| compound | case | theory | remark | result |
|---|---|---|---|---|
| the gas-phase reaction Al(iBu)3 + H2O → Al(iBu)2(OH) + isobutane | - | CCSD(T)//PBE0-D3(BJ) | not checked against measurements | reaction enthalpy at 298 K -146.2 kJ/mol |
| SF5⁺ + Br + 2e⁻ channel in electron ionization of gaseous SF5Br | - | r2SCAN-D4//ωB97X-D3(BJ) | not checked against measurements | thermochemical threshold energy at 0 K 11.62 eV |
| (2×2) phase of fcc-site O on Ir(111) at 1/4 ML coverage | reacted Si2Cl6 (split into Cl2Si (on Ir and O), Cl3OSi (with O from the slab, on Ir) and Cl (on Ir)), θ = 0.98 nm⁻² | r2SCAN on r2SCAN+rVV10 geometries | other products may be lower | work function with the adsorbate 5.52 eV |
| 3-atom rhodium nucleus on the surface of monolayer MoTe2 | most favorable lying-down configuration | r2SCAN+rVV10 | - | shortest Rh-Rh distance within the cluster 2.47 Å; shortest distance to a surface Te atom 2.49 Å; net Bader charge on the cluster -0.57 e; net Hirshfeld spin moment on the cluster 1.0 μB; adhesion energy against the free cluster frozen in this shape (positive if bound) 5.82 eV |
| the reaction Ta(CH3)2Cl2* → Ta(CH3)2Cl* + Cl* on Si-terminated TaSi2(10-12) | - | optB88-vdW//rev-vdW-DF2 | the same calculation in rev-vdW-DF2 missed its lab check; the surface itself rearranges | activation barrier from the adsorbed reactant 0.43 eV |
| adsorbed Ti[CH3CH(CH3)O]4 on the aluminum-terminated (110) surface of Al3Ti | - | detailed balance with unit sticking on r2SCAN+rVV10//rev-vdW-DF2 | the same calculation in rev-vdW-DF2 missed its lab check on binding energies | log10 of the desorption rate constant in s⁻¹ (200 °C) -13.1; log10 of the desorption rate constant in s⁻¹ (300 °C) -6.7; log10 of the desorption rate constant in s⁻¹ (400 °C) -2.3 |
| aqueous cleavage of the Si-N bond of Si(OH)3-NHSiH3 (a cluster model of silicon nitride) by acetic acid | 3 extra explicit H2O, [etchant] = 1 M, associative pathway | ωB97M-V/SMD//B3LYP-D4 | this method missed its lab check; the change with temperature is unreliable; ωB97M-V's Si-N barriers are far below those from measured etch rates | Gibbs energy barrier at 80 °C (largest rise from the reactants or any minimum reached first) 63.5 kJ/mol; log10 of the Eyring rate per bond in s⁻¹ (80 °C, 1 mol/L of etchant) 3.5 |
| a-InGaO (In:Ga = 3:1) | O atom (bonded to 4 In; to 3 In without the defect; 3.26 Å from the defect) at an O vacancy holding one H (charge -1; as H on metal; the missing O was bonded to 3 In and 1 Ga; nearest metals Ga at 1.3 Å, In at 1.7 Å, In at 2.6 Å, In at 2.6 Å and In at 3.7 Å) | r2SCAN meta-GGA | such values missed their lab check; a learned potential made the glass; metals trap two of the electrons, and in HSE06 such forms are almost never as stable as charge +1 | quadrupole coupling C_Q of ¹⁷O -2.92 MHz; field-gradient asymmetry η 0.51 |